[BEEF-vdW] SrGaTaO5 (space group C2/c): computed band-gap energy = 3.71 eV
[DFT-PBEsol] Ni3Fe4Mn (space group Pmm2) (remark: doubtful): lattice constant a = 2.446 Å, lattice parameter b = 8.024 Å, cell length c = 4.327 Å, mass per unit volume = 8.887 g cm⁻³, mean NN distance = 2.407 Å
[HLE17] Sn3PtS6Se2 (space group P3m1): electron band mass = 0.63 m0
[DFT-HSE06] MnTl2FCl3 (space group Immm) (remark: not the ground state): cell volume per atom = 25.8 Å³/atom
[SevenNet-0 (machine-learned potential)] CoNbSi (space group P-62m) (remark: doubtful: it relaxed to a cell whose proportions differ from the given one's by over 8%): K0 = 191 GPa
[rMS-RPBEl] BiPtMgLi (space group F-43m): cell volume per atom = 18.5 Å³/atom
[rigid-ion Morse (force field)] SnSr6O8 (space group Fm-3m): polycrystalline longitudinal elastic wave velocity vl = 5.103 km/s, polycrystalline shear wave velocity = 2.919 km/s, θD from elastic constants = 371.5 K
[DFT-PBEsol] ordered RbPbP0.5As0.5 (space group P3m1): harmonic average of the effective mass of holes over crystal directions = 0.426 m0
[DFT-r2SCAN] NiMoNb2Ti2 (space group P4mm): formation energy = -0.11 eV per atom
[HLE16] AgK3H4 (space group Imm2): computed band-gap energy = 3.45 eV
[DFT-PBEsol] ordered LaAs0.125P0.375Sb0.5 (space group I4/mmm): cell volume per atom = 30.5 Å³/atom
[DFT-HSE06] Ga2Cu2YBa (space group P-3m1): mean density of states in a window of roughly ±0.2 eV centred on EF = 0.467 states/eV per atom
[SevenNet-l3i5 (machine-learned potential)] AgCaAs (space group P6_3mc): GH = 23.16 GPa, Hill-averaged Young's modulus = 60.77 GPa, elastic stiffness constant C11 = 111.1 GPa, elastic stiffness constant C12 = 69.62 GPa, elastic stiffness constant C13 = 32.09 GPa, elastic stiffness constant C33 = 52.66 GPa
[DFT-PBEsol] Ta2N (ditantalum nitride) (space group P-31m), (0001)-plane biaxial strain: -1.5%: cell volume per atom = 12.9 Å³/atom
[DFT-r2SCAN] ordered In0.1Ga0.1Al0.8As0.4P0.6 (space group Pm), (001)-plane biaxial strain: -0.75% (remark: doubtful): electron band mass = 0.34 m0
[r2SCAN-L] BiAgSiSe4 (space group I-4): computed min. direct gap = 1.534 eV
[DFT (LDA)] La2Mn4RhB4 (space group Fmmm): net magnetic moment μ = 0.46 Bohr magnetons per atom
[r2SCAN+rVV10] Ge5Te6 (space group R-3m), (0001)-plane biaxial strain: +2%: mean density of states in a window of roughly ±0.4 eV centred on EF = 0.466 states/eV per atom, E(ε) − E(0) = 4.833 meV atom⁻¹, half-trace of the in-plane stress tensor (compression negative) = 1.292 GPa
[DFT-HSE06] Mg8SSe7 (space group P3m1), -3% biaxial strain in the (0001) plane: cell volume per atom = 24.9 Å³/atom
[SevenNet-l3i5 (machine-learned potential)] Ga2CS (space group I-42d): elastic stiffness constant C44 = 65.56 GPa, polycrystalline Poisson's ratio ν (Hill average) = 0.293, polycrystalline longitudinal elastic wave velocity vl = 5.636 km/s, polycrystalline shear wave velocity = 3.051 km/s, θD from elastic constants = 400.8 K
[DFT (LDA)] AlSrB2O6 (space group R-3): mean density of states in a window of roughly ±0.2 eV centred on EF = 0.896 states/eV per atom
[vdW-DF3-opt1] InZn2Sb2 (space group I4/mmm), (110)-plane biaxial strain: -1.2%: computed band-gap energy = 0.00 eV
[DFT-HSE06] Mo3NbZr2 (space group R-3m) (remark: without LO-TO splitting): highest-frequency Γ mode without LO–TO splitting = 318 cm⁻¹
[DFT-r2SCAN] Al3Co4W (space group I4/mmm): formation energy = -0.40 eV per atom